compound; space group; case; theory; remark; result
BeCd₄SSe₄; R3m; -; r2SCAN-L; -; calculated band gap 1.13 eV
Ba₃Ca; P6̄m2; (112̄0) surface plane, 4.2 Å film; vdW-DF3-opt2; doubtful: a label or description may not fit the structure that was computed; work function 2.58 eV
ZrNbTaAu2; Cmcm; -; PET-MAD-S 1.6 (machine-learned potential); -; formation energy -0.30 eV per atom
IrRhCo₂; I4̄m2; (100) surface plane, 5.4 Å film; DFT-PBEsol; -; work function 5.14 eV